DFT results

Compound & Space group & System & Method & Result \\
\hline
ScGeSbTe₄ & R3m & under biaxial strain of -1.5% in the (0001) plane & optB86b-vdW & density of states within about 0.2 eV of the Fermi level 0.133 states/eV per atom \\
Ru3Ga & I4/mmm & on the lattice of Mn3Ga & LAK & density of states within about 0.2 eV of the Fermi level 1.339 states/eV per atom; mean Fermi velocity 3.117 10⁵ m/s \\
PdPtTa₂ & Cmmm & under biaxial strain of +1.5% in the (001) plane & optB88-vdW & density of states within about 0.2 eV of the Fermi level 0.672 states/eV per atom; mean Fermi velocity 5.221 10⁵ m/s; mean in-plane stress, positive in tension 6.762 GPa \\
LuHBr & R3̄m & - & rVV10 & density of states within about 0.2 eV of the Fermi level 0.135 states/eV per atom; shear modulus (Hill average) 18.26 GPa; Young's modulus (Hill average) 47.26 GPa; elastic constant C11 96.91 GPa; elastic constant C12 40.22 GPa; elastic constant C13 13.13 GPa \\